First-principles data

According to SevenNet-l3i5 (machine-learned potential), tetragonal ZrHf$_2$GeO$_8$ (No. 115) has an enthalpy of formation of -2.85 eV/atom.

According to PET-OMat-S (machine-learned potential), rhombohedral PdTiSi$_4$ (No. 166) has an enthalpy of formation of -0.30 eV/atom.

At the MACE-MPA-0 (machine-learned potential) level, a freestanding sheet of SnZrS$_2$Se$_2$ shows an enthalpy of formation of -0.86 eV/atom.

According to DFT-PBEsol, monoclinic ordered In$_{0.125}$Ga$_{0.375}$Al$_{0.5}$N (No. 8) has an enthalpy of formation of -0.96 eV/atom.

At the DFT-PBE level, cubic SnInNiMn (No. 216) shows an enthalpy of formation of 0.34 eV/atom.

At the DFT-PBE level, trigonal V$_2$Zr$_3$S$_2$Se$_8$ (No. 156) (remark: doubtful: it includes the strain energy of another functional's geometry) shows an enthalpy of formation of -1.08 eV/atom.

At the rev-vdW-DF2 level, TiReS2Se2 (P-6m2) shows an enthalpy of formation of -0.70 eV/atom.

According to DFT-PBE, Ge3Si (P3m1) (remark: doubtful: it includes the strain energy of another functional's geometry) has an enthalpy of formation of 0.05 eV/atom.